DFT results

At the MACE-MPA-0 (machine-learned potential) level, HfSi₂C₃ (P3m1) shows a lowest optical phonon at the zone centre (negative if imaginary) of 53.24 cm⁻¹. According to r2SCAN+SOC, Hf₃N₄ (R3̄m) has an energy of formation of -1.8 eV/atom. According to DFT-r2SCAN, TiNiSi₄ (R3̄m) has a volume of 15 Å³/atom. At the DFT-r2SCAN level, Ba₂Rh (P6₃mc) shows a resistivity from phonons at 300 K (in the basal plane) of 80.62 μΩ cm, a resistivity from phonons at 300 K (along c) of 50.40 μΩ cm, an electron-phonon coupling constant λ of 0.363 and an electrons' mean free path at 300 K of 5.079 nm. According to DFT-r2SCAN, Rb₂PdF₂Br₂ (Pmm2) (lattice parameters set to Rb₂PdF₂Cl₂ values) has a mean distance to the nearest neighbour of 2.371 Å and a mean distance from the Br site to its first shell of neighbours of 2.379 Å. According to PET-OMAD-S (machine-learned potential), GaBP₂ (P3m1) has a shear modulus (Hill average) of 66.80 GPa, a Young's modulus (Hill average) of 165.7 GPa, an elastic constant C11 of 182.7 GPa, an elastic constant C12 of 68.77 GPa, an elastic constant C13 of 42.26 GPa and an elastic constant C33 of 297.3 GPa. At the DFT-HSE06 level, TaPdGe₂ (P4/nmm) (lattice parameters set to TaCuGe₂ values) shows a density of states within about 0.2 eV of the Fermi level of 0.378 states/eV per atom. At the DFT-r2SCAN level, Y2NbVO8 (I-4) (remark: doubtful) shows a mean electron mass of 3.48 m_e.